Computed values

Calculations on Nb-doped Mo(110) (one substitutional dopant, site 4.4 Å below the surface) with rev-vdW-DF2 yield a height of Nb relative to the top atomic plane of the clean surface of -4.36 angstrom, a distance of Nb from the ideal lattice position of 0.01 angstrom, a nearest Nb–Mo separation of 2.74 angstrom, a partial charge on Nb from Bader analysis of 0.57 e and a maximum host-atom displacement of 0.03 angstrom.
Calculations on one Nb atom replacing one Al atom 5.8 Å under the Al-terminated (100) face of RuAl with rev-vdW-DF2 yield a height of Nb relative to the top atomic plane of the clean surface of -5.77 angstrom, a distance of Nb from the ideal lattice position of 0.03 angstrom, a nearest Nb–Ru separation of 2.62 angstrom, a nearest Nb–Al separation of 3.00 angstrom, a partial charge on Nb from Bader analysis of 1.24 e and a maximum host-atom displacement of 0.07 angstrom.
Calculations on Nb in place of one Si atom 3.0 Å below the Co/Si-terminated CoSi(100) surface with rev-vdW-DF2 yield a height of Nb relative to the top atomic plane of the clean surface of -2.91 angstrom, a distance of Nb from the ideal lattice position of 0.07 angstrom, a nearest Nb–Co separation of 2.43 angstrom, a nearest Nb–Si separation of 2.70 angstrom, a partial charge on Nb from Bader analysis of 1.12 e and a maximum host-atom displacement of 0.24 angstrom.
With rev-vdW-DF2, we obtain for substitutional Nb on one Si site 4.4 Å below the Si-terminated C54-TiSi₂(111) surface (axes a < b < c) (remark: the clean surface is partly reconstructed) a height of Nb relative to the top atomic plane of the clean surface of -4.39 angstrom, a distance of Nb from the ideal lattice position of 0.18 angstrom, a nearest Nb–Si separation of 2.58 angstrom, a nearest Nb–Ti separation of 2.62 angstrom, a partial charge on Nb from Bader analysis of 0.34 e and a maximum host-atom displacement of 0.17 angstrom.